CoNi5 [#65], substitutional Au on the Ni site (AuNi) (site 2 of 3), 1 in 30 by PET-OMat-S (machine-learned potential) -> substitution energy E_sub 0.64 eV
ilmenite NiTiO3, substitutional Hf on the Ti site (HfTi), 1 in 8 by HSE06 (remark: not the ground state) -> substitution energy E_sub -0.54 eV
CoGaGe [#62], substitutional Fe on the Co site (FeCo), 1 in 8 by r2SCAN -> substitution energy E_sub 0.59 eV
Sc4RuAg [#123], substitutional Os on the Ru site (OsRu), 1 in 4 by HSE06 -> substitution energy E_sub 0.38 eV